AgAl$_2$ intermetallic (P$\bar{3}$m1)
functional: r2SCAN
phonon-limited resistivity at 300 K: 4.9 μΩ cm

dysprosium nickel antimonide (Dy$_5$Ni$_2$Sb) (I4/mcm)
functional: r2SCAN
phonon-limited resistivity at 300 K: 190.0 μΩ cm